| crystal | case | method | remark | reaction energy from the separated reactants to the adsorbed products [eV] |
|---|---|---|---|---|
| bare W(110) | reaction Hf(NMe2)4 → C8H23HfN4* + H* (by C-H scission; Hf(NMe2)4 = tetrakis(dimethylamido)hafnium) at a full inhibitor layer of acetone (bound by acetone → C3H5O* + ½ H2; 4.7 per nm²), 1.48 nm² cell | rev-vdW-DF2//r2SCAN+rVV10 | not checked against measurements; a product has no bond to the surface, and might desorb | 0.38 |